First-principles data

r²SCAN run on Ti8CN3 in P-4m2, neutral Ti vacancy (site 1 of 4), 24-atom cell finished: DOS within ~0.4 eV of EF = 0.588 states/eV per atom
HSE12 run on Sc3SiSe in #11, (001) face, 15.1 Å film (remark: doubtful: it includes the strain energy of another functional's geometry) finished: specific surface energy = 0.8 J m-2
r²SCAN run on AuSi7C8 in #8, close pair finished: cell length a = 10.38 Å, b lattice parameter = 12.39 Å, length of lattice vector c = 7.456 Å, minimum distance between the two gold atoms = 2.836 Å
GW (G0W0 from HSE06) run on scheelite-type BaMoO4 in I41/a, Mn substituting for Mo, 1 in 4 finished: computed energy gap between occupied and unoccupied states = 3.233 eV
GGA-PBEsol run on ZnSiO3 in #72, substitutional Sn on the Zn site, 1 in 8 finished: cell length a = 9.588 Å, b lattice parameter = 10.55 Å, length of lattice vector c = 5.469 Å, average distance from the dopant site to its 4 nearest neighbors = 2.261 Å, per-atom volume change ΔV/V0 = -1.440 %
rVV10 run on MnSbTe in #156 (remark: without LO-TO splitting) finished: highest-frequency Γ mode without LO–TO splitting = 215 cm^-1
GGA-PBEsol run on Nb3W4 in #166, (10-11) face, 7.7 Å film finished: specific surface energy = 3.7 J m-2
HSE06 run on SrRh2O6 in #162, (11-20) face, 7.8 Å film (remark: doubtful: it includes the strain energy of another functional's geometry) finished: specific surface energy = 0.9 J m-2
SevenNet-0 (machine-learned potential) run on Sr2MnTeO6 in #87, (100) face, 5.6 Å film (remark: not the ground state) finished: specific surface energy = 0.8 J m-2
r²SCAN run on Mg6LaCu2 in #123 finished: cell length a = 4.340 Å, length of lattice vector c = 10.41 Å
AM05 run on PbBrI in #189 finished: E_form = -0.9 eV per atom
r²SCAN run on Ba2MgAl3Ge4 in #115, neutral Al vacancy (4-fold site), 30-atom cell finished: DOS within ~0.4 eV of EF = 0.172 states/eV per atom
r²SCAN run on Mg2ZnS2Se in #36, (110) face, 18.0 Å film finished: ionization potential (IP) = 6.6 eV
PET-OMAD-S (machine-learned potential) run on Mg3ZnCd2S3Se3 in #8 finished: VRH shear modulus G = 16.69 GPa, VRH-averaged elastic modulus E = 45.43 GPa, highest zone-center phonon frequency of the computed cell = 340.1 cm^-1, energy of mixing ΔE_mix (reference states: MgZnSSe and MgCdSSe, both in space group Cm) = -2.016 meV atom⁻¹, Poisson's ratio from the Hill-averaged bulk and shear moduli = 0.361, polycrystalline longitudinal sound velocity = 4.401 km s⁻¹
TASK run on MgLaPdSi2 in #119, (100) face, 6.3 Å film finished: DOS within ~0.2 eV of EF = 0.544 states/eV per atom
r²SCAN run on Mg7In2Ga in #156, neutral Mg vacancy (next to 3 Ga, 3 In and 8 Mg), 40-atom cell finished: average outward displacement of the defect's nearest neighbors = -0.078 Å, largest displacement magnitude among host-lattice atoms = 0.279 Å
r²SCAN run on Si2CGe in #42, (110) face, 4.9 Å film finished: ionization potential (IP) = 5.1 eV
r²SCAN run on ZrTi2TaGe2 in #99, neutral Ti vacancy, 24-atom cell finished: DOS within ~0.4 eV of EF = 0.699 states/eV per atom
HSE06 run on NbGa in I41/amd, (001) surface, 14.8 Å film finished: WF = 4.0 eV
LDA run on La2CuO4 in #64, substitutional Cd on the La site, 1 in 8 finished: DOS within ~0.4 eV of EF = 0.176 states/eV per atom
r²SCAN run on RbK2Bi in #187 finished: cell length a = 6.231 Å, length of lattice vector c = 11.25 Å
LDA run on NbMo2CrN4 in #156, substitutional B on the N site (next to 6 Mo), 1 in 16 finished: DOS within ~0.4 eV of EF = 0.488 states/eV per atom
r²SCAN+SOC run on ScAuZnIn in #216, (110) face, 4.7 Å film (remark: doubtful: it includes the strain energy of another functional's geometry) finished: specific surface energy = 1.0 J m-2
MACE-MPA-0 (machine-learned potential) run on WVS3Te in #156, substitutional P on the S site (site 5 of 6), 1 in 18 (remark: doubtful: it includes the strain energy of another functional's geometry) finished: energy of substitution = 1.1 eV